Computed values

At the r2SCAN meta-GGA level, La2Cu2In (Cmmm) shows a ρλ along the worst axis of 21.2 ×10⁻¹⁶ Ω m².
At the r2SCAN meta-GGA level, Zr2SeS2 (C2/m) shows a ρλ along the worst axis of 25.5 ×10⁻¹⁶ Ω m².
According to r2SCAN meta-GGA, Mg8Cu2Zn (Immm, orthorhombic) has a ρλ along the worst axis of 18.0 ×10⁻¹⁶ Ω m².
According to r2SCAN meta-GGA, Mg2GaSn2 (Cmc2_1, orthorhombic) has a ρλ along the worst axis of 25.6 ×10⁻¹⁶ Ω m².
At the r2SCAN meta-GGA level, CaMg2Ga (Cmcm, orthorhombic) shows a ρλ along the worst axis of 18.4 ×10⁻¹⁶ Ω m².
According to r2SCAN meta-GGA, TiNb3Ru4 (P4/mmm, tetragonal) has a ρλ along the worst axis of 22.2 ×10⁻¹⁶ Ω m².
At the r2SCAN meta-GGA level, LaNi2Ge (P63/mmc) shows a ρλ along the worst axis of 32.4 ×10⁻¹⁶ Ω m².
According to r2SCAN meta-GGA, YPd4In2Al (R-3m, rhombohedral) has a ρλ along the worst axis of 14.3 ×10⁻¹⁶ Ω m².
At the r2SCAN meta-GGA level, MgAg3Au2 (R32, rhombohedral) shows a ρλ along the worst axis of 11.5 ×10⁻¹⁶ Ω m².
According to r2SCAN meta-GGA, YSn3S6 (P21/m) has a ρλ along the worst axis of 250 ×10⁻¹⁶ Ω m².
According to r2SCAN meta-GGA, La3Y (Cmmm, orthorhombic) has a ρλ along the worst axis of 15.0 ×10⁻¹⁶ Ω m².
At the r2SCAN meta-GGA level, Lu7Ni2Te2 (Imm2, orthorhombic) shows a ρλ along the worst axis of 134 ×10⁻¹⁶ Ω m² and a spin polarization of the current of 9 %.